Calculated properties

When Ge3Si3N8 in C2 (-1.2% biaxial strain in the (010) plane) is calculated with PBE+D3(BJ) (remark: doubtful), the directional harmonic mean hole mass ⟨1/mh*⟩⁻¹ is 1.380 mₑ. When hexagonal ordered ZnCl1.5Br0.5 in #187 is calculated with PBEsol (remark: doubtful), the directional harmonic mean hole mass ⟨1/mh*⟩⁻¹ is 2.271 mₑ. We ran PBEsol on trigonal K2S6Sb2Zr in #147 (remark: doubtful) and found that its directional harmonic mean hole mass ⟨1/mh*⟩⁻¹ is 0.467 mₑ. We ran r²SCAN on monoclinic ordered In0.25Ga0.25Al0.5Sb in #8 and found that its directional harmonic mean hole mass ⟨1/mh*⟩⁻¹ is 0.133 mₑ. We ran PBEsol on cubic CO4Si in #216 (remark: doubtful) and found that its directional harmonic mean hole mass ⟨1/mh*⟩⁻¹ is 1.415 mₑ. When GaAl2N3 in C222 (+3% biaxial strain in the (100) plane) is calculated with GLLB-SC, the directional harmonic mean hole mass ⟨1/mh*⟩⁻¹ is 0.661 mₑ. We ran PBE on a sheet of SnO (+4.8% uniaxial strain along a shortest lattice vector) and found that its directional harmonic mean hole mass ⟨1/mh*⟩⁻¹ is 2.080 mₑ, its strain energy is -0.295 meV atom⁻¹ and its uniaxial stress (tension positive) is 0.006 N/m. We ran WC on cubic perovskite rubidium lead triiodide and found that its directional harmonic mean hole mass ⟨1/mh*⟩⁻¹ is 0.111 mₑ. We ran PBEsol on tetragonal ordered CdS0.4Se0.4Te0.2 in #119 (-4.5% [001] uniaxial strain) and found that its directional harmonic mean hole mass ⟨1/mh*⟩⁻¹ is 0.187 mₑ, its strain energy is 3.894 meV atom⁻¹ and its uniaxial stress (+ tensile, − compressive) is -0.924 GPa. We ran PBE on Cs2PbSnCl6 in P4/mmm and found that its directional harmonic mean hole mass ⟨1/mh*⟩⁻¹ is 0.164 mₑ, its Hill-averaged shear modulus GH is 9.57 GPa, its E_VRH is 25.16 GPa, its second-order elastic constant C11 is 49.95 GPa and its second-order elastic constant C12 is 8.84 GPa. We ran LDA on trigonal ordered Cd0.5Mg0.5S0.5Se0.5 in #156 and found that its directional harmonic mean hole mass ⟨1/mh*⟩⁻¹ is 0.360 mₑ. When monoclinic ordered Ge0.5Si0.5O2 in #5 (external pressure of 6 GPa) is calculated with r²SCAN+D3(BJ) (remark: doubtful), the directional harmonic mean hole mass ⟨1/mh*⟩⁻¹ is 3.284 mₑ. We ran PBE+D4 on monoclinic I4S2Sb4SeTe in #6 ([010], [100] shear strain component = +1.2%) and found that its directional harmonic mean hole mass ⟨1/mh*⟩⁻¹ is 1.758 mₑ, its strain energy is 0.086 meV atom⁻¹ and its shear stress is 0.074 GPa. We ran vdW-DF-C09 on Ga4Al2P5Sb in Cm (+1.6% biaxial strain in the (010) plane) and found that its directional harmonic mean hole mass ⟨1/mh*⟩⁻¹ is 0.191 mₑ. When orthorhombic HfO8SiSn2 in #35 (-0.75% [010] uniaxial strain) is calculated with r²SCAN+rVV10, the directional harmonic mean hole mass ⟨1/mh*⟩⁻¹ is 1.656 mₑ. We ran rVV10 on monoclinic CrMo3O12 in #6 and found that its directional harmonic mean hole mass ⟨1/mh*⟩⁻¹ is 1.838 mₑ. When Sn3SiO8 in C2/m is calculated with PBEsol, the directional harmonic mean hole mass ⟨1/mh*⟩⁻¹ is 1.480 mₑ. When Na2BaMgPNO8 in P3 (+3.6% uniaxial strain along [11-20]) is calculated with WC (remark: doubtful), the directional harmonic mean hole mass ⟨1/mh*⟩⁻¹ is 3.536 mₑ. We ran LDA on tetragonal Ag2AlH8Y in #82 and found that its directional harmonic mean hole mass ⟨1/mh*⟩⁻¹ is 0.786 mₑ. We ran r²SCAN+D3(BJ) on trigonal GeSe6Sn2 in #162 and found that its directional harmonic mean hole mass ⟨1/mh*⟩⁻¹ is 0.405 mₑ. When trigonal thallium pyrovanadate (Tl4V2O7) in #164 is calculated with PW91, the directional harmonic mean hole mass ⟨1/mh*⟩⁻¹ is 0.709 mₑ. When monoclinic GeMg3O4 in #12 is calculated with rev-vdW-DF2 (remark: doubtful), the directional harmonic mean hole mass ⟨1/mh*⟩⁻¹ is 1.516 mₑ. When triclinic NbO6SbTi in #2 ((001) biaxial strain, ε = -1%) is calculated with PBEsol, the directional harmonic mean hole mass ⟨1/mh*⟩⁻¹ is 0.971 mₑ, the strain energy is 1.922 meV atom⁻¹ and the mean biaxial stress (tension positive) is -2.321 GPa. We ran PBEsol on α-trisilicon tetranitride (+1% equibiaxial strain in (0001), other strain components zero) and found that its directional harmonic mean hole mass ⟨1/mh*⟩⁻¹ is 1.348 mₑ. We ran PBE on γ-disodium disilicate in #88 and found that its directional harmonic mean hole mass ⟨1/mh*⟩⁻¹ is 5.774 mₑ. In experiments on unstrained TiO2 (anatase, I41/amd), the hole mass is 0.8 m_e. When tetragonal titania (TiO2) in #137 (fixed HfO2 cell) is calculated with optB88-vdW, the directional harmonic mean hole mass ⟨1/mh*⟩⁻¹ is 1.362 mₑ. As measured, unstrained SiC (α, hexagonal, P63mc) has a hole mass of 1 m_e. We ran PBEsol on 8H-carborundum (-3% [0001] uniaxial strain) and found that its directional harmonic mean hole mass ⟨1/mh*⟩⁻¹ is 0.518 mₑ, its strain energy is 16.75 meV atom⁻¹ and its uniaxial stress (+ tensile, − compressive) is -16.68 GPa. When monoclinic F5OSn2 in #12 is calculated with PBEsol (remark: doubtful), the directional harmonic mean hole mass ⟨1/mh*⟩⁻¹ is 1.764 mₑ. When Cs2SrV4O12 in P4/mmm is calculated with AM05, the directional harmonic mean hole mass ⟨1/mh*⟩⁻¹ is 2.727 mₑ. When rhombohedral KN2O8Sb in #148 is calculated with PBE, the directional harmonic mean hole mass ⟨1/mh*⟩⁻¹ is 2.502 mₑ. We ran r²SCAN on MgHfO3 in Cm (remark: doubtful) and found that its directional harmonic mean hole mass ⟨1/mh*⟩⁻¹ is 1.355 mₑ. We ran LDA on rhombohedral ordered Hf0.5Zr0.5NiSn in #160 and found that its directional harmonic mean hole mass ⟨1/mh*⟩⁻¹ is 0.589 mₑ.